First-principles data

formula & functional & remark & E_ads (vs. isolated atom, negative = bound) [eV] \\
\hline
isolated W(ads) on biaxially strained Ru(0001) (ε = −1.5%, compressive) & PBEsol & the same calculation in r2SCAN+rVV10 missed its lab check on metal adatoms & -7.513 \\
a single Ru adatom on Rh(110) & PBEsol & the same calculation in r2SCAN+rVV10 missed its lab check on metal adatoms; functionals disagree on its spin & -6.420 \\
single W atom adsorbed on Ag(111) & RPBE & the same calculation in r2SCAN+rVV10 missed its lab check on metal adatoms & -1.851 \\
one ruthenium adatom on a 1×1 commensurate platinum overlayer two atomic layers thick on Ir(111) & RPBE & the same calculation in r2SCAN+rVV10 missed its lab check on metal adatoms; the added element's arrangement is assumed & -3.597 \\
single Al atom adsorbed on Ta(110) & PBEsol & the same calculation in r2SCAN+rVV10 missed its lab check on metal adatoms & -3.963 \\
single Ru adatom on one layer of pseudomorphic Zn on Cu(100) & PBEsol & the same calculation in r2SCAN+rVV10 missed its lab check on metal adatoms; the adatom is metastable, as it's lower once it enters or rearranges the surface; the adatom is partly embedded, or the surface buckles under it; functionals disagree on its spin; the added element's arrangement is assumed & -5.198 \\
single Pd adatom on one-layer MoS2 & PBEsol & the same calculation in r2SCAN+rVV10 missed its lab check on metal adatoms & -2.782 \\
Mo adatom on Mo(110), 3% biaxial tension & RPBE & the same calculation in r2SCAN+rVV10 missed its lab check on metal adatoms & -4.778 \\
a single Ru adatom on Pd(100) & r²SCAN+rVV10 & this method missed its lab check on metal adatoms; the slab's magnetism may be an artefact & -4.987 \\
F/graphene (single adatom) & PBEsol & not checked against measurements & -2.051 \\
single Cl atom adsorbed on the pristine β-Mo2N(001) surface & r²SCAN+rVV10 & not checked against measurements; the slab's magnetism may be an artefact & -4.313 \\
a single Mo adatom on Ti(0001) & PBEsol & the same calculation in r2SCAN+rVV10 missed its lab check on metal adatoms; the program warned about an electronic state; functionals disagree on its spin & -5.591 \\